Calculated properties

Ba3LaS4 (P2/c) by r2SCAN+rVV10 => magnetization M 0.0 μB per atom
Sc<sub>3</sub>Ni<sub>2</sub>In<sub>4</sub>H (P-6, #174) by r2SCAN => magnetization M 0.0 μB per atom